DFT results

Within r2SCAN+rVV10, Be24Hf23Zr2Te24 (Pmm2) is found to have an average volume per atom of 20.8 Å3/atom.

Within r2SCAN+rVV10, CaTe₂ (Pnnm) is found to have an average volume per atom of 36.4 Å3/atom.

Within DFT-r2SCAN, Ta₂Se (P4/nmm) is found to have a total magnetic moment per atom of 0.00 μ_B/atom.

Within HSE06+TS (on r2SCAN+rVV10's structures), Li₂ZnTi₂₁Se₄₂I (R3) (scheme: MBD-FI, parts: layers) (remark: unreliable with an alkali metal) is found to have an exfoliation energy from HSE06 with the Tkatchenko–Scheffler correction of 8.4 meV/Å².

Within DFT-r2SCAN, Ba2Au2Ge (Cmcm) is found to have a total magnetic moment per atom of 0.00 μ_B/atom.

NiCu₃ (Cmmm) was studied in DFT-r2SCAN, where its calculated electronic band gap equals 0.00 eV. Measurements on Cu0.75Ni0.25 (alloy, Fm-3m) find a band gap of 0 eV (metallic, no gap).

Ni12Zn4B (Im-3m) was studied in DFT-r2SCAN, where its average volume per atom equals 10.8 Å3/atom.

Within DFT-HSE06, Sr4SiTeSe (Cc) is found to have a calculated electronic band gap of 1.52 eV.

K2NiTe2 (Immm) was studied in r2SCAN+rVV10, where its ρ_calc equals 4.27 g/cm³, its E_hull (compound itself excluded from the hull) equals 36 meV/atom and its cohesive energy equals 3.14 eV per atom.

RuTaO₅ (Cc) was studied in DFT-HSE06, where its ΔH_f equals -1.84 eV per atom.

Mo4PdAu3C2 (P-3m1) was studied in DFT-r2SCAN, where its shear modulus of elasticity equals 62 GPa and its tensile modulus equals 168 GPa.

Within r2SCAN, against HSE06's band edges, H at an interstitial site in CdBeTe₂ (Pna2₁) is found to have a donor ionization energy ΔE_D from the conduction band edge of 1.73 eV, an E_A − E_V of 0.95 eV, a deepest defect energy level (above the VBM or below the CBM, whichever is closer) of 0.95 eV and a ΔE_form(H_i, q = +1) at the VBM of 1.17 eV.